First-principles data

We ran r²SCAN+rVV10 on the band of the antisymmetric Si-Cl stretch of Cl bonded to Si (mixed with the skeletal bend at Si bonded to C, two Cl and O; one mode per cell) at the reacting site after the step O-H* + Si(nPr)Cl3 → O-Si(nPr)Cl2* + HCl on OH-terminated amorphous SiO2 (4.1 OH nm⁻²) (1.5 nm² per periodic cell) (remark: not checked against measurements; one small patch, and a learned potential made the glass; the product may have lower forms) and found that its infrared band strength per cell for out-of-plane polarisation is 53 km/mol.
We ran r²SCAN with semicore states on a Ga atom (bonded to 4 O at 1.81 to 1.90 Å) in low-density a-InGaZnO4 (ρ = 5.24 g/cm³) (quenched, defect-free, sample ID 5) (remark: such values missed their lab check; a learned potential made the glass) and found that its ⁷¹Ga NMR quadrupolar coupling parameter C_Q is -23.6 MHz.